DFT results

Formula	Space group	System	Functional	Remark	Common logarithm of the vacancy content per matrix atom that puts half of the F in F–vacancy complexes at 100 °C	Common logarithm of the vacancy content per matrix atom that puts half of the F in F–vacancy complexes at 400 °C	Common logarithm of the vacancy content per matrix atom that puts half of the F in F–vacancy complexes at 800 °C
Ti2N	P42/mnm	F trapped at a vacancy of N	r2SCAN+rVV10 on rescaled r2SCAN geometries	not checked against measurements	-9.7	-5.3	-3.2
Mo3Al	Pm-3n	F trapped at a vacancy of Al	RPBE on rescaled r2SCAN geometries	not checked against measurements	-35.6	-20.1	-12.9
Pd2Si	P-62m, No. 189	F at a vacancy trap on the Si sublattice, the lowest of the inequivalent Si sites	RPBE on rescaled r2SCAN geometries	not checked against measurements	-9.2	-5.4	-3.7